## C15 Co₂Ti, Pt_Co, 1 in 16
DFT-r2SCAN results
cell parameter a: 6.632 Å
mean dopant-site bond length (CN = 6): 2.437 Å
lattice volume change on a per-atom basis: 2.445 %

## intermetallic TiAu₂Ga (P4/mmm)
TM results
magnetic moment per atom: 0.22 μB per atom

## ScPtGaAl (Cmc21)
r2SCAN+SOC results
mean density of states in a window of roughly ±0.2 eV centred on E_F: 0.364 states/eV per atom

## magnesium cadmium selenide (Mg₂CdSe₃) (Cc), P_Se (site 2 of 3), 1 in 18
DFT-PBEsol results
substitution energy E_sub: 2.81 eV

## Y2Ag2ZrTiS8 (C2/m)
SCAN results
V/N: 22.7 Å^3/atom

## lanthanum scandium germanide (La₂ScGe₂), thin film exposing the (100) face, about 8 Å thick (on the ordered crystal's own axes), with Y for the outermost La
DFT-HSE06 results
mean density of states in a window of roughly ±0.2 eV centred on E_F: 0.913 states/eV per atom

## hafnium tin platinum selenide (HfSnPtSe₆) (Cm)
HSE06+D3 results
V/N: 24.6 Å^3/atom

## intermetallic Sc₄AuZn₃ (P4/mmm), Li_Zn (site 3 of 3), 1 in 12
DFT-r2SCAN results
substitution energy E_sub: 0.96 eV